Computed values

InAl4N5 (Imm2)
functional: N12
formation energy: -0.9 eV/atom

γ-tellurium(IV) oxide, applied [010]–[100] shear of +4.5%
functional: DD-r2SCANH
theoretical band gap: 5.0 eV
experiment: unstrained TeO2 (P41212): optical gap = 3.5 eV

cubic Ba4Pd (Pm-3m, No. 221)
functional: PBEsol
volume: 49 Å³/atom

orthorhombic Cr5Mn (Cmmm, No. 65)
functional: PBEsol
spin polarisation near the Fermi level: 11.72 %

orthorhombic Lu2Cu2SrPbTe6 (Amm2, No. 38)
functional: PBEsol
remark: doubtful: two programs disagree under PBEsol
mean electron effective mass: 0.45 m_e

monoclinic Ru2CuAl6 (C2/c, No. 15)
functional: r²SCAN
density: 4.803 g/cm³
mean distance to the nearest neighbour: 2.508 Å
lattice constant a: 7.153 Å
lattice constant b: 12.37 Å
lattice constant c: 7.085 Å
β of the conventional cell: 109.4 °

hexagonal RbNaSc2S4 (P-6m2, No. 187)
functional: PBEsol
hole mass (harmonic mean over directions): 0.554 m_e

monoclinic Sc2AlNbO7 (Cm, No. 8)
functional: AM05
theoretical band gap: 4.2 eV